Simulation summary

Q: What does r²SCAN molecular dynamics give for the recoil ejection of HfF2 from the surface of hydroxylated monoclinic HfO2(-111) (2.3 terminal and 2.3 bridging OH per nm²) with OH replaced by F at 3.1 per nm² (collective outward surface-normal recoil of 17.37 eV on HfF2 with its co-shared ligands, 5 Hf-O and 1 F-Hf substrate bonds, Hf 1.85 Å below the highest atom, 1.31 nm² cell, 0 K, one trajectory, ejecta = kicked atoms and ligands that came along, less those that separated) (remark: may be off, as the trajectory didn't conserve energy well)?
A: The rise of the departing fragment (at 155.8 fs) is 3.51 Å, the rise of the departing fragment (at 205.3 fs) is 4.01 Å and the rise of the departing fragment (at 263.8 fs) is 4.50 Å.

Q: What does r²SCAN molecular dynamics give for the recoil ejection of SiCl from the surface of NH2/NH-terminated a-Si3N4, reconstructed, then dosed with HCl at 0.9 nm⁻² (one trajectory at 0 K in a 1.16 nm² cell, SiCl recoiling as a unit along the outward normal with 31.97 eV, with 3 Si-N bonds to the surface and Si 2.31 Å under the highest atom, departing fragment: kicked atoms with clinging ligands, less any broken away) (remark: a learned potential made the glass)?
A: The rise of the departing fragment (at 44.96 fs) is 3.52 Å and the rise of the departing fragment (at 52.57 fs) is 4.01 Å.